Crystal; Symmetry; System; Theory; HSE06 electron DOS effective mass [mₑ]
tetragonal BaCN2; -; carriers: electrons; PBEsol, with HSE06's band energies; 0.81
PbSb2O6-type CaO6Sb2; P-31m; carriers: electrons; PBEsol, with HSE06's band energies; 0.41